Computed values

polycrystalline fcc aluminum wire with 0.5 nm of insulating liner, 2:1 depth:width trench, 295 K, diffuse surface scattering, grain length = wire width / r2SCAN + a Boltzmann-Landauer line model (remark: not checked against measurements; some of the line model's inputs missed their lab checks; the comparison may favor copper) / resistance ratio to a Cu line with a 2 nm liner in a 10 nm wide trench: 0.562 / resistance ratio to a Cu line with a 2 nm liner in a 20 nm wide trench: 0.889 / resistance ratio to a Cu line with a 2 nm liner in a 50 nm wide trench: 1.12
polycrystalline bcc W interconnect line with a 1 nm nonconducting liner, 2:1 depth:width trench, 295 K, diffuse surface scattering, grain length = wire width / r2SCAN + a Boltzmann-Landauer line model (remark: not checked against measurements; some of the line model's inputs missed their lab checks; the comparison may favor copper) / resistance ratio to a Cu line with a 2 nm liner in a 10 nm wide trench: 1.93 / resistance ratio to a Cu line with a 2 nm liner in a 20 nm wide trench: 2.59 / resistance ratio to a Cu line with a 2 nm liner in a 50 nm wide trench: 2.91